Simulation summary

Task: estimate the DFT-PBEsol result for Fe₃CoPd₂ in P2/m.
Answer: mean Pd–neighbor distance (13 nearest neighbors) 2.684 Å

Task: estimate the DFT-r2SCAN result for PdPtNi2Ge2 in P21/m (2 + 2 superlattice).
Answer: mean Pd–neighbor distance (13 nearest neighbors) 2.840 Å and mean Pt–neighbor distance (13 nearest neighbors) 2.844 Å